Computed values

Q: What does r²SCAN+DMFT on the frontier bands at 600 K, paramagnetic give for tetragonal Cs2VCl6 (space group I4/mmm, tetragonal) (bands: r2scan, kelvin: 600)?
A: The theoretical electronic gap of the paramagnetic phase from dynamical mean-field theory applied to the frontier bands is 3.1 eV, the persistent local magnetic moment along one axis in the paramagnetic state (frontier-band DMFT) is 1 μ_B and the instantaneous local moment √⟨m_z²⟩ from DMFT for the frontier bands is 1 μ_B.